Ba2SSe (space group R-3m), lanthanum atom occupying a barium lattice site, in the growth limit that most favours this defect
functional: r2SCAN+rVV10 with HSE06 band edges
remark: further charges may be stable
formation energy at the VBM for charge state +1: -2.43 eV
formation energy at the VBM for charge state 0: 0.43 eV

(111)-oriented G-phase Al16Co7Ti6 surface, terminated by 3 Al over Al
functional: r²SCAN
work function: 4.5 eV

Cu2Ga2STe3 (space group C2), nitrogen atom occupying a sulfur lattice site, in the growth limit that most favours this defect
functional: r2SCAN+rVV10 with HSE06 band edges
formation energy with the Fermi level at midgap: 1.44 eV

wurtzite-derived Mg2N3Sb (space group Cmc2_1), vanadium atom occupying a magnesium lattice site
functional: r2SCAN with HSE06 band edges
remark: further charges may be stable
ZPL position for hole capture by a center of charge +1: 1.51 eV
dFC (hole capture, initial charge state +1): 0.51 eV
average phonon energy for hole capture in charge state +1: 74 meV
HR factor S, lower limit (h⁺ capture, charge state +1): 6.9
classical NMP hole-capture barrier (initial charge state +1): 0.49 eV
emission maximum assuming radiative hole capture by a center of charge +1: 1.00 eV

Na2Se3Zr (space group C2/m), neutral missing sodium atom, Wyckoff 2a, (x, y, z) = (0, 0, 0), Na-rich chemical potentials
functional: r²SCAN
defect formation energy: 3.2 eV

IGZO (InGaZnO4) (space group P2/m), tungsten atom occupying an indium lattice site next to hydrogen at an interstitial site, modeled as an ordered alloy
functional: HSE06
remark: W_In–H_i(+4) may not be converged; W_In(+3) may not be converged
E_bind (positive = bound) for Fermi level at the valence band maximum: -0.66 eV
E_bind (positive = bound) for Fermi level in the middle of the gap: -0.66 eV

Ge2SSe (space group P2_1/m), fluorine atom occupying a sulfur lattice site
functional: r2SCAN+rVV10 with HSE06 band edges
remark: further charges may be stable
photoluminescence linewidth at room temperature for recombination of a valence-band hole with the defect in charge state -1: 0.29 eV

monoclinic HfO2 (space group P21/c), Ca on Hf's site next to Y on Hf's site
functional: HSE06
remark: the host may rearrange around Ca_Hf–Y_Hf(0); the host may rearrange around Ca_Hf(0)
E_bind (positive = bound) for neutral pair from neutral constituents: 0.80 eV

SrCaCoF7 (space group Pnma), (010) surface, ending in F over F and SrCaCoF3, from the bulk band edges
functional: r2SCAN+U
conduction band minimum below the vacuum level: 6.1 eV

rock-salt vanadium nitride (space group Fm-3m), Si at infinite dilution
functional: r²SCAN
remark: it replaces V
heat of solution ΔH_sol at the solubility limit: 1.35 eV
volume change: -2.0 Å³ per solute atom

neodymium oxychloride (NdOCl) (space group P4/nmm), selenium atom occupying a chlorine lattice site
functional: r2SCAN with HSE06 band edges
emission linewidth at room temperature for electron capture by the 0 charge state: 0.53 eV

Cd5OS4 (space group I-4m2), fluorine atom occupying an oxygen lattice site
functional: r2SCAN with HSE06 band edges
donor level (+/0) above Ev: 1.72 eV
donor level (+/0) below Ec: 0.02 eV